SrCuCrAs$_{2}$ (I$\bar{4}$m2) by PBEsol -> volume per atom 19.4 Å3/atom
Rb$_{4}$IrO$_{4}$ (I4/m) by PBEsol (remark: not the ground state) -> volume per atom 20.6 Å3/atom
Cu$_{3}$Co (R$\bar{3}$m) by r2SCAN -> volume per atom 11.6 Å3/atom
WPt3 (I4/mmm) by PBEsol -> volume per atom 15.0 Å3/atom
Y$_{3}$Al$_{2}$N$_{5}$ (Immm) by PBEsol -> volume per atom 12.3 Å3/atom
Pd$_{8}$Se$_{7}$S (P1) by r2SCAN -> volume per atom 19.7 Å3/atom
Mg$_{4}$Au$_{3}$Ga (P4/mmm) by PBEsol -> volume per atom 17.6 Å3/atom
Sc$_{3}$BiSe$_{6}$ (P2$_{1}$/m) by PET-OMat-S (machine-learned potential) -> volume per atom 24.5 Å3/atom
TaRhNiCu (I$\bar{4}$m2) by r2SCAN -> volume per atom 13.3 Å3/atom
Mg$_{2}$Au$_{3}$Bi (P4/mmm) by SevenNet-0 (machine-learned potential) -> volume per atom 20.4 Å3/atom
Co10NiPtAl4 (Imm2) by SevenNet-l3i5 (machine-learned potential) -> volume per atom 11.7 Å3/atom
Fe$_{2}$Co$_{5}$Ge (Pbam) by MACE-MPA-0 (machine-learned potential) -> volume per atom 11.5 Å3/atom
CsCrTe2 (R-3m) by PBEsol -> volume per atom 31.0 Å3/atom
Fe3Co5Pt (Imm2) by r2SCAN -> volume per atom 11.8 Å3/atom
Y$_{2}$Sc$_{3}$GaN$_{6}$ (C2/m) by MACE-MPA-0 (machine-learned potential) -> volume per atom 12.4 Å3/atom
MgSnZn2O4 (Cm) by r2SCAN -> volume per atom 13.0 Å3/atom